DFT results

HISS run on model 2 of an O vacancy with added 2 F near the a-SiO2/a-InGaZnO4 interface, 6.6 Å into the a-InGaZnO4 from interface 1 (remark: one site in one model; a nearby site is lower; a lower state of another sort isn't counted; a lower structure may be missing; not checked against measurements) finished: ΔE of the passivation reaction with F2 molecules as reference, E_F = midgap of a-InGaZnO4 (ΔE < 0 exothermic) = -6.93 eV, ΔE for passivation by 2 HF with H2 released, negative if exothermic, E_F at mid-gap of a-InGaZnO4 = -0.85 eV
HISS run on oxygen-vacancy–fluorine complex near the interface of an amorphous Al2O3 film on amorphous InGaZnO4, 0.4 Å into the a-Al2O3 from interface 2 (remark: one site in one model; includes a wider rearrangement of the stack; an unsure charge correction; a lower structure may be missing; not checked against measurements) finished: ΔE of the passivation reaction with F2 molecules as reference, E_F = midgap of a-InGaZnO4 (ΔE < 0 exothermic) = -2.99 eV, ΔE of the reaction defect + HF → passivated defect + 1/2 H2 at E_F = midgap of amorphous InGaZnO4 (ΔE < 0 exothermic) = 0.05 eV